Ta$_3$AlC$_2$ MAX phase, -0.75% strain applied along the [0001] axis; DFT (r2SCAN); mean transverse strain: 0.173 %
trigonal ordered Cd$_{0.5}$Zn$_{0.5}$S in #156, -1.2% strain applied along the [0001] axis; DFT-PBEsol; mean transverse strain: 0.381 %
rhombohedral Na$_2$Nb$_3$S$_6$ in #155, -1% strain applied along the [0001] axis; DFT-PBEsol; mean transverse strain: 0.155 %
rhombohedral ordered Hf$_{0.75}$Zr$_{0.25}$C in #166, -1.5% strain applied along the [0001] axis; DFT-PBE; mean transverse strain: 0.326 %
trigonal ZrWMo$_4$N$_6$ in #156, +2.4% strain applied along the [1$\bar{1}$00] axis; DFT-PBEsol; mean transverse strain: -0.567 %
trigonal potassium fluorogermanate, -0.75% strain applied along the [0001] axis; DFT-PBEsol; mean transverse strain: 0.134 %
trigonal ordered AgCl$_{0.25}$I$_{0.75}$ in #156, +2% strain applied along the [11$\bar{2}$0] axis; PBE+D3(BJ); mean transverse strain: -0.827 %
ZrTaNb2N4 in P-6m2, +3% uniaxial strain along [0001]; DFT (r2SCAN); mean transverse strain: -0.539 %
L11 PtCu in #166, -1% strain applied along the [0001] axis; DFT-PBE; mean transverse strain: 0.284 %
NbMoS4 in P-6m2, -1.5% uniaxial strain along [11-20]; PBE+D3(BJ); mean transverse strain: 0.275 %
tetragonal CoNiSi$_4$ in #123, +1% strain applied along the [001] axis; DFT-PBE; mean transverse strain: -0.383 %
trigonal BaMg$_2$Bi$_2$ in #164, -1.2% strain applied along the [0001] axis; DFT (LDA); mean transverse strain: 0.307 %